Simulation summary

| Compound | Symmetry | Case | Method | Formation energy per atom [eV atom⁻¹] | experiment |
|---|---|---|---|---|---|
| antifluorite Li2Te | Fm-3m | - | r²SCAN | -1.20 | formation enthalpy = -355.64 kJ/mol (298.15 K) |
| tetragonal Al4CuSc | P4/mmm | - | r²SCAN | -0.37 | - |
| rhombohedral Co3Hf | R-3m | - | r²SCAN | -0.20 | - |
| orthorhombic Ru3TiO8 | Immm | - | r²SCAN | -1.68 | - |
| CoAl4 | Cmmm | - | r²SCAN | -0.23 | CoAl4 (γ): formation enthalpy = -161 kJ/mol, or -0.334 eV/atom |
| orthorhombic calcium gallate | Pnma | - | GGA-PBEsol | -2.28 | - |
| orthorhombic Be3CdTe4 | Pmn21 | - | HSE06 | -0.49 | - |
| rhombohedral MgSc4B4ON2 | R-3m | nonmagnetic calculation | r²SCAN | -1.60 | - |
| monoclinic WNb11LaO29 | Cm | - | r²SCAN | -2.85 | - |
| monoclinic Hf2NiS4 | C2/m | - | r²SCAN | -1.46 | - |
| monoclinic WBaO3F2 | P21 | - | HSE06 | -2.93 | - |
| monoclinic Se5S | P2/c | - | r²SCAN+rVV10 | 0.04 | - |